Calculated properties

Formula; Space group; System; Functional; Remark; Lattice constant a [Å]; Mean distance from the doped site to its 6 nearest neighbours [Å]; Change in volume per atom [%]
Mn4Ir7Ge6; Im-3m; Ag substituting for Ir (6-fold site), 1 in 14; r²SCAN; not the ground state; 8.076; 2.556; 1.463